Compound & Symmetry & System & Method & Remark & Result \\
\hline
2H-tungsten disulfide & - & (0001) surface plane & r2SCAN+rVV10 & - & surface energy 0.2 J/m² \\
Hf$_6$Zr$_3$O & Cmc2$_1$ & (041) surface plane & r2SCAN & - & surface energy 2.0 J/m² \\
zinc azide (Zn(N$_3$)$_2$) & P2$_1$/c & Li incorporated on the Zn sublattice & the study of a defect in DD-RSH-CAM (with r2SCAN+rVV10's lattice and size correction) & - & defect's donor level by DD-RSH-CAM, below the conduction-band bottom 2.83 eV; defect's acceptor level by DD-RSH-CAM, above the valence-band top 5.26 eV; defect's deepest level by DD-RSH-CAM, from the nearer band edge 2.83 eV \\
Ta$_2$W$_2$O$_{11}$ & R-3m & Cl incorporated on the O sublattice & the study of a defect (r2SCAN+rVV10, against HSE06's band edges, with one trapped carrier's self-interaction removed) & - & defect's formation energy in mid-gap, under the growth that favours it -0.61 eV \\
Ca2VO4Cl & Pbcm & - & DD-r2SCANH & - & calculated band gap 6.4 eV \\
LaCo$_3$Si$_2$ & Imma & - & r2SCAN & - & net magnetic moment 0.0 μB per atom \\
Sr7Mg16PdP16 & Cm & no spin & r2SCANh & - & formation energy -1.0 eV per atom \\
ordered Sb$_2$Se$_{0.75}$S$_{2.25}$ & P-1 & - & r2SCAN+rVV10 & - & density 4.91 g/cm³; energy above competing phases 4 meV/atom; cohesive energy 3.22 eV/atom \\
Sc$_2$ZrO$_5$ & Pnma & - & r2SCAN & - & net magnetic moment 0.0 μB per atom \\
NaAlSe$_2$ & I4/mcm & - & r2SCAN+rVV10 & - & density 3.82 g/cm³; energy above competing phases 11 meV/atom; cohesive energy 3.77 eV/atom \\
Hg$_{24}$Cd$_7$RuSe$_{32}$ & P1 & - & r2SCAN+rVV10 & - & formation energy -0.3 eV per atom \\
bismuth oxytelluride (Bi$_2$O$_2$Te) & I4/mmm & - & r2SCAN & - & bulk modulus 80 GPa \\
KCu$_2$VS$_4$ & Ama2 & - & HSE06 & - & calculated band gap 2.1 eV \\
Ca$_2$LaSnN & P4/mmm & - & r2SCAN & - & calculated band gap 0.0 eV \\
Mo4N3 & Imm2 & interstitial F & r2SCAN & with one N atom pushed out of its site, with the framework broken & binding energy of one added F atom -0.53 eV \\
LiIrO4 & P21/c & - & r2SCAN & - & density 6.98 g/cm³; energy above competing phases 123 meV/atom; cohesive energy 4.30 eV/atom; states at Fermi level 0.33 per eV per atom \\
SrGe$_3$ & P6$_3$/mmc & - & r2SCAN & - & formation energy -0.3 eV per atom \\
CaY2O4 & Fd-3m & O vacancy & the study of a defect (r2SCAN, against HSE06's band edges) & - & defect's formation energy in mid-gap, under the growth that favours it -0.70 eV \\
Fe$_4$CoAlB$_2$ & I4/mcm & - & r2SCAN & - & bulk modulus 172 GPa \\
MnPd$_{14}$Sb & P4/mmm & - & r2SCAN & - & volume 15 Å³ per atom \\
NaInTe$_2$ & I-42d & - & r2SCAN & - & bulk modulus 21 GPa \\
Cu$_6$ZnO$_8$ & Fm-3m & - & r2SCAN & - & calculated band gap 0.0 eV \\
ZrWSi & Pnma & - & r2SCAN & - & density 9.97 g/cm³; energy above competing phases -26 meV/atom; cohesive energy 6.79 eV/atom; states at Fermi level 0.36 per eV per atom \\
Pd$_4$ZnIn$_3$ & P4/mmm & - & r2SCAN & - & shear modulus 34 GPa; Young's modulus 95 GPa \\